First-principles data

Q: What does r2SCAN+SOC give for monoclinic Rb6H2ICl3 (C2/m)?
A: The valence spin splitting is 0.00 meV, the valence spin splitting coefficient α is 0.00 eV Å, the conduction spin splitting is 0.00 meV and the conduction spin splitting coefficient α is 0.00 eV Å.